Computed values

HSE predicts that a Bi substitutional on Sn in SnCdPSb [P1] (on 1 of 10 sublattice sites) (remark: doubtful: the cell isn't fully relaxed) has a substitution energy of 1.22 eV.
PET-OMat-S (machine-learned potential) predicts that a Zr substitutional on vanadium in IrMoV₂ [Fm3̄m] (on 1 of 16 sublattice sites) has a substitution energy of 0.16 eV.
r²SCAN gives a Zn substitutional on Cu in CuPdV₂ [P4/mmm] (on 1 of 8 sublattice sites) a substitution energy of -0.27 eV.
GGA-PBEsol predicts that a Ni substitutional on C (2-fold site) in α-Mg₂C₃ (on 1 of 24 sublattice sites) has a substitution energy of 3.38 eV.
rSCAN gives a Cl substitutional on S (site 1 of 3) in W₃NbS₃Se₅ [P3m1] (on 1 of 9 sublattice sites) (remark: doubtful: it includes the strain energy of another functional's geometry) a substitution energy of 1.06 eV.
MS-PBEl gives an I substitutional on Se (5-fold site) in ZrKSe₂F [P2₁/m] (on 1 of 16 sublattice sites) (remark: doubtful: it includes the strain energy of another functional's geometry) a substitution energy of 0.52 eV.
HSE predicts that a Cl substitutional on P (3-fold site) in Ni₁₂Y₂P₇ [P6̄] (on 1 of 14 sublattice sites) (remark: doubtful: it includes the strain energy of another functional's geometry) has a substitution energy of 1.61 eV.
PET-OMat-S (machine-learned potential) predicts that a Rh substitutional on Ge (4-fold site) in gamma-Ge₃N₄ [Fd3̄m] (on 1 of 12 sublattice sites) has a substitution energy of 3.08 eV.
GGA-PBEsol predicts that a Co substitutional on Mg (4-fold site) in β′-Mg₉Si₅ (on 1 of 18 sublattice sites) has a substitution energy of 0.62 eV.
r²SCAN predicts that a Ni substitutional on Al in AlMo₂Ti [F4̄3m] (on 1 of 16 sublattice sites) (remark: doubtful) has a substitution energy of -0.03 eV.
PET-OMat-S (machine-learned potential) gives a Ge substitutional on In in BiIn [P4/nmm] (on 1 of 16 sublattice sites) (remark: doubtful: it relaxed to a cell whose proportions differ from the given one's by over 8%) a substitution energy of 0.49 eV.
PET-OMAD-S (machine-learned potential) gives Si substituting for Ga (site 1 of 3) in Sc4Ga3Ge [Pmm2] (1 in 12) a substitution energy of -0.57 eV.
r²SCAN predicts that C substituting for N in Ti2N [P-3m1] (1 in 9) has a substitution energy of 2.06 eV.
MACE-MPA-0 (machine-learned potential) gives an As substitutional on Si in PtHfSi [Pnma] (on 1 of 8 sublattice sites) a substitution energy of 0.68 eV.
GGA-PBEsol predicts that Fe substituting for Al (next to 2 As and 2 P) in In6Al2P5As3 [P1] (1 in 4) has a substitution energy of 2.22 eV.
r²SCAN predicts that C substituting for N (next to 4 Ti and 2 Zr) in HfZr2Ti3N6 [P2/m] (1 in 12) has a substitution energy of 1.36 eV.
PET-OMat-S (machine-learned potential) predicts that Ti substituting for Hf in HfPt3Pd4 [C2/m] (1 in 4) has a substitution energy of 0.90 eV.
MACE-MPA-0 (machine-learned potential) gives a Ta substitutional on Zr in InZnRhZr [F4̄3m] (on 1 of 8 sublattice sites) a substitution energy of 1.32 eV.
r2SCAN+rVV10+SOC gives a Li substitutional on Pd in Pd₂Ti [I4/mmm] (on 1 of 18 sublattice sites) a substitution energy of 0.53 eV.
r²SCAN predicts that a S substitutional on Br (site 1 of 2) in ordered AgSn₀.₅Ge₀.₅Br₃ [R3] (on 1 of 18 sublattice sites) has a substitution energy of 1.38 eV.
HSE gives a Zn substitutional on Al (site 2 of 2) in Al₃Co₄Ta [I4/mmm] (on 1 of 12 sublattice sites) (remark: doubtful: it includes the strain energy of another functional's geometry) a substitution energy of 1.48 eV.
vdW-DF-cx predicts that Ta substituting for Y in BaY2S3 [P-3m1] (1 in 8) (remark: doubtful: it includes the strain energy of another functional's geometry) has a substitution energy of 4.15 eV.
GGA-PBEsol predicts that a Hf substitutional in α-Sn [Fd3̄m] (on 1 of 32 sublattice sites) has a substitution energy of 2.17 eV.
r2SCAN+D4 predicts that a N substitutional on S (next to 1 Cd and 3 Mg) in ordered Mg₀.₄Cd₀.₆S₀.₆Se₀.₄ [Cm] (on 1 of 9 sublattice sites) (remark: doubtful: it includes the strain energy of another functional's geometry) has a substitution energy of 4.11 eV.